First-principles data

- La2YScSe6 (space group P21/c), at 600 K: r2SCAN+rVV10 grain-interior phonon thermal conductivity parallel to a at 100 nm grain size 0.64 W m⁻¹ K⁻¹, single-grain lattice thermal conductivity κl (b axis, 100 nm grain) 0.85 W m⁻¹ K⁻¹, intragranular κ_lat along the c axis (grain size 100 nm) 0.75 W m⁻¹ K⁻¹
- RuOF₃ (space group P2₁2₁2₁), at 300 K: r2SCAN grain-interior phonon thermal conductivity parallel to a at 100 nm grain size 2.3 W m⁻¹ K⁻¹, single-grain lattice thermal conductivity κl (b axis, 100 nm grain) 4.3 W m⁻¹ K⁻¹, intragranular κ_lat along the c axis (grain size 100 nm) 2.5 W m⁻¹ K⁻¹